Calculated properties

Bi3AsO6 (R-3m) / r2SCAN / density 7.40 g/cm³ / energy above competing phases 49 meV/atom / cohesive energy 3.94 eV/atom
Sr<sub>5</sub>FeCr<sub>2</sub>O<sub>8</sub> (Pmmm, no. 47) / r2SCAN+U / magnetic moment 0.00 μB/atom
MnSO<sub>4</sub>·H<sub>2</sub>O (C2/c, no. 15) / r2SCAN+U+rVV10 / density 2.99 g/cm³ / energy above competing phases -20 meV/atom [lab value: density = 2.95 g/cm³ (monoclinic, 298 K)]
LaEr<sub>3</sub>O<sub>3</sub>N<sub>2</sub> (Cmcm, no. 63) / PBE (remark: 4f moments left out) / magnetic moment 0.00 μB/atom